Computed values

M'-O$_4$TaY (biaxial ε$_∥$ = -3%, (100) plane) was studied in MACE-MPA-0 (machine-learned potential), where its energy relative to the unstrained cell equals 18.22 meV/atom and its mean in-plane stress, positive in tension equals -8.042 GPa. Within DFT-PBE, BiPPbSn [R3m, no. 160] (under an applied pressure of 3 GPa) is found to have a volume of 31.2 Å³/atom.